Crystal  Space group  Method  Remark  E_form [eV per atom]
LiZnPO4  I-4  r²SCAN  -  -2.37
orthorhombic In2Ga3P3Te3  Pmm2  LDA  -  -0.30
orthorhombic Pb5Si3  Amm2  r²SCAN  -  0.34
Ti3NbZn2  P4/mmm  BEEF-vdW  -  -0.11
tetragonal ordered GaP0.8Sb0.2  I-4  LDA  doubtful: it includes the strain energy of another functional's geometry  -0.34
VAu5  P4/mmm  TM  not the ground state; doubtful  0.01
tetragonal TaVGe  I4/mmm  r2SCAN+rVV10  -  -0.44
tetragonal AlGa2PAs2  I-4m2  LDA  -  -0.41
monoclinic OsRuSe4  P21/c  LAK  doubtful: it includes the strain energy of another functional's geometry  -0.32
orthorhombic HgCd3STe3  Amm2  r2SCAN+rVV10  -  -0.45
monoclinic Pb3CdS4  C2/m  PET-OMAD-S (machine-learned potential)  -  -0.54
cubic SrMg2Y  Fm-3m  TPSS  -  0.00
rhombohedral KFePb2O6  R3  optPBE-vdW  not the ground state  -1.28
In3GaP2Sb2  Cm  rSCAN  doubtful: it includes the strain energy of another functional's geometry  -0.27
BaCd2AgZn  I4mm  HSE06  -  -0.24
tetragonal ordered InP0.2Sb0.8  I-4  SevenNet-0 (machine-learned potential)  -  -0.12